{"compound": "La2Pt4Sn3Ge", "space_group": "P-4m2, #115", "method": "r²SCAN", "mean Bader charge on lanthanum atoms [e]": 1.65, "mean Bader charge on platinum atoms [e]": -1.26, "mean Bader charge on tin atoms [e]": 0.53, "mean Bader charge on germanium atoms [e]": 0.17}
{"compound": "LaZr2Cu", "space_group": "P4mm, #99", "method": "r²SCAN", "mean Bader charge on lanthanum atoms [e]": 0.67, "mean Bader charge on zirconium atoms [e]": 0.34, "mean Bader charge on copper atoms [e]": -1.24}
{"compound": "Ca2Au3P", "space_group": "Pmm2", "method": "r²SCAN", "plasma energy ħω_p [eV]": 4.61, "rms Fermi velocity ⟨v_F²⟩^(1/2) [×10⁵ m/s]": 7.00, "ρ·λ [×10⁻¹⁶ Ω m²]": 17.9, "lowest Drude plasma frequency [eV]": 3.77, "maximum plasma frequency [eV]": 5.47, "ρ × λ (best axis) [×10⁻¹⁶ Ω m²]": 14.1}
{"compound": "Sr2PtCuGa4", "space_group": "Amm2, #38", "method": "r²SCAN", "plasma energy ħω_p [eV]": 4.39, "rms Fermi velocity ⟨v_F²⟩^(1/2) [×10⁵ m/s]": 6.13, "ρ·λ [×10⁻¹⁶ Ω m²]": 16.8, "lowest Drude plasma frequency [eV]": 3.60, "maximum plasma frequency [eV]": 5.14, "ρ × λ (best axis) [×10⁻¹⁶ Ω m²]": 13.1}